First-principles data

Within hybrid DFT (HSE06), a P-on-O substitution in sapphire (alumina) (charge 0, spin 1/2, about C2 symmetry, nucleus: Al with 5 O at 1.79 to 2.14 Å and 1 P at 2.24 Å, 2.24 Å from the atom with the most spin, mean of 2 alike) (remark: the isotropic part lacks core polarization) is found to have a smallest-magnitude principal component of A(²⁷Al) of 51.9 MHz, an intermediate-magnitude principal value of the ²⁷Al hyperfine tensor of 52.1 MHz and a largest-magnitude principal component of A(²⁷Al) of 71.2 MHz.

Within hybrid DFT (HSE06), a C-on-N substitution in AlN (aluminum nitride) (charge 0, spin 1/2, about Cs symmetry, nucleus: Al with 3 N at 1.87 to 1.92 Å and 1 C at 1.95 Å, 1.95 Å from the atom with the most spin, mean of 2 alike) (remark: the isotropic part lacks core polarization) is found to have a smallest-magnitude principal component of A(²⁷Al) of 5.08 MHz, an intermediate-magnitude principal value of the ²⁷Al hyperfine tensor of -11.3 MHz and a largest-magnitude principal component of A(²⁷Al) of -12.4 MHz.